{"compound": "isolated Ru adatom at the A-type step (square microfacet) of Ru(0001), with every third edge site occupied by In", "method": "transition-state theory on RPBE with PBEsol's prefactor", "remark": "the same calculation in r2SCAN+rVV10 missed its lab check on barriers; the adatom is metastable, as it's lower once it enters or rearranges the surface; the added element's arrangement is assumed", "k_terrace per path for hopping (T = 25 °C) [s⁻¹]": 0.052, "k_terrace per path for hopping (T = 100 °C) [s⁻¹]": 31, "k_terrace per path for hopping (T = 250 °C) [s⁻¹]": 45000, "k_terrace per path for hopping (T = 400 °C) [s⁻¹]": 2.5e+06}
{"compound": "lone Au adatom at an A-type step edge on the Au(111) surface", "method": "transition-state theory on RPBE with r2SCAN+rVV10's prefactor", "remark": "the same calculation in r2SCAN+rVV10 missed its lab check on barriers; only a scale, as the barrier is under 3 kT", "k_terrace per path for hopping (T = 250 °C) [s⁻¹]": 9.5e+10, "k_terrace per path for hopping (T = 400 °C) [s⁻¹]": 1.7e+11}
{"compound": "Mo/Mo(110), single adatom at a close-packed step with alternating Mo and Mg edge atoms", "method": "transition-state theory on PBEsol with r2SCAN+rVV10's prefactor", "remark": "the same calculation in r2SCAN+rVV10 missed its lab check on barriers; the adatom is metastable, as it's lower once it enters or rearranges the surface; the added element's arrangement is assumed", "k_terrace per path for hopping (T = 25 °C) [s⁻¹]": 28, "k_terrace per path for hopping (T = 100 °C) [s⁻¹]": 4100, "k_terrace per path for hopping (T = 250 °C) [s⁻¹]": 1.3e+06, "k_terrace per path for hopping (T = 400 °C) [s⁻¹]": 3e+07}
{"compound": "isolated Ti adatom at the A step of stepped Ni(111) (square microfacet)", "method": "transition-state theory on r2SCAN+rVV10 with RPBE's prefactor", "remark": "this method missed its lab check on barriers; only a scale, as the barrier is under 3 kT", "k_terrace per path for hopping (T = 25 °C) [s⁻¹]": 2.1e+11, "k_terrace per path for hopping (T = 100 °C) [s⁻¹]": 3.5e+11, "k_terrace per path for hopping (T = 250 °C) [s⁻¹]": 6.5e+11, "k_terrace per path for hopping (T = 400 °C) [s⁻¹]": 9e+11}